{"compound": "PtSeTe", "space_group": "P3m1", "system": "Br_Te defect, 1 in 9", "method": "PBEsol", "cell parameter a [angstrom]": 3.906, "c-axis lattice parameter [angstrom]": 4.946, "average nearest-neighbor distance at the 3-coordinate dopant site [angstrom]": 2.649, "relative change in volume per atom [%]": -0.243}
{"compound": "ZrMoN₂(11-20)", "space_group": "P-6m2", "system": "8.9 Å film", "method": "PBE", "electronic density of states near the Fermi level (within about 0.2 eV) [states/eV per atom]": 0.658}
{"compound": "AlB₂N₃(010)", "space_group": "Cm", "system": "4.0 Å film", "method": "LDA", "electron affinity (EA) [eV]": 4.45}
{"compound": "Au2SO4", "space_group": "Fddd", "system": "sheet, 1 layer", "method": "MACE-MPA-0+D3(BJ) (machine-learned potential)", "energy of cleavage [J m⁻²]": 0.23}
{"compound": "Sb₂Se₃ (diantimony triselenide)", "system": "Ge_Sb defect (6-fold site) in a sheet, 12.5% Ge", "method": "PBE", "thickness t measured between outermost atomic centres [angstrom]": 6.155, "average nearest-neighbor distance at the 6-coordinate dopant site [angstrom]": 2.763, "ΔA_atom/A_atom [%]": -5.900}
{"compound": "Sn2GeSeTe2", "space_group": "Cm", "method": "LDA", "remark": "doubtful: it includes the strain energy of another functional's geometry", "formation energy from the elements [eV atom⁻¹]": -0.23}
{"compound": "Sc₄AlInN₆", "space_group": "Pm", "method": "PBEsol", "density [g/cm^3]": 5.127, "average nearest-neighbor distance [angstrom]": 2.185, "cell parameter a [angstrom]": 5.417, "unit cell dimension b [angstrom]": 3.151, "c-axis lattice parameter [angstrom]": 7.699, "cell angle beta (conventional cell) [degrees]": 90.53}
{"compound": "InGa3SbP3", "space_group": "R3m", "method": "MACE-MPA-0 (machine-learned potential)", "formation energy from the elements [eV atom⁻¹]": -0.26}
{"compound": "HgZnTe₂(11-20)", "space_group": "R3m", "system": "6.7 Å film", "method": "PBEsol", "E_surf [J m⁻²]": 0.24}
{"compound": "Al4SnO8", "space_group": "C2/m", "method": "PBE+D3(BJ)", "calculated largest gap near EF [eV]": 3.600, "calculated HOMO-LUMO gap [eV]": 3.600}
{"compound": "RuFe₂Ni", "space_group": "P4/mmm", "method": "PW91", "electronic density of states near the Fermi level (within about 0.2 eV) [states/eV per atom]": 1.186, "mean Fermi velocity ⟨vF⟩ [10⁵ m/s]": 2.312, "spin polarization near the Fermi level [%]": -10.69, "largest single-site spin moment (m_max) [Bohr magnetons]": 2.266}
{"compound": "Mg₄Sn₃SiN₈", "space_group": "R3m", "method": "r2SCAN", "mean atomic volume [Å³/atom]": 13.2}
{"compound": "SnSiC2", "space_group": "P3m1", "system": "Ga substituting for Si (site 1 of 2), 1 in 8", "method": "PBEsol", "cell parameter a [angstrom]": 3.325, "c-axis lattice parameter [angstrom]": 11.01, "average nearest-neighbor distance at the 4-coordinate dopant site [angstrom]": 2.067, "relative change in volume per atom [%]": 0.842}
{"compound": "InGaAlAs₃(11-20)", "space_group": "P3m1", "system": "6.2 Å film", "method": "rVV10", "calculated band gap [eV]": 0.43}
{"compound": "InAl₂P₃(100)", "space_group": "Cmc2₁", "system": "17.9 Å film", "method": "rev-vdW-DF2", "electron affinity (EA) [eV]": 4.01}
{"compound": "Cd₃ZnS₄", "space_group": "P-43m", "system": "neutral Cdᵢ defect, 32-atom cell, from the pure elements", "method": "r2SCAN", "ΔEf [eV]": 2.77}